DFT results

Task: estimate the r²SCAN+U, with Eu²⁺ and U = 5 eV result for EuCd2P2 in P-3m1 (U: 5, valence: 2).
Answer: position of the highest filled 4f level by r2SCAN+U -1.3 eV and position of the lowest empty 4f level by r2SCAN+U 9.0 eV

Task: estimate the r²SCAN+U, with Yb²⁺ and U = 5 eV result for tetragonal YbHCl in P4/nmm, tetragonal (U: 5, valence: 2).
Answer: position of the highest filled 4f level by r2SCAN+U 2.4 eV

Task: estimate the r²SCAN+U, with Eu²⁺ and U = 5 eV result for rhombohedral EuSiF in R-3m, rhombohedral (U: 5, valence: 2).
Answer: position of the highest filled 4f level by r2SCAN+U -1.5 eV and position of the lowest empty 4f level by r2SCAN+U 9.0 eV